r2SCAN+D3(BJ)-ATM gives a (110)-oriented Ag1 S1 Sc1 Se2 Sr1 surface (Cmcm, orthorhombic) (d$_{slab}$ = 3.8 Å) an ionisation energy of 4.91 eV.

r2SCAN meta-GGA gives a (11-20)-oriented C1 S1 Sc1 Y1 surface (R3m, rhombohedral) (d$_{slab}$ = 3.6 Å) an ionisation energy of 3.65 eV.